DFT results

* O-vacancy defect near the interface between HfO2 and GaAs(110), 5.4 Å deep in a-HfO2 from interface 1 (top (110) surface of GaAs), 3-fold Hf-coordinated site: HSE06 (remark: one site in one model; a metastable level; the glass itself may hold the carrier; this method missed its lab check; includes rebonding) vertical level above valence band of GaAs (charge 0 to +1) -0.41 eV, relaxation energy after the vertical transition (charge 0 to +1) 1.46 eV, mass-weighted displacement ΔQ between the charge states (+1/0) 25.4 amu^½ Å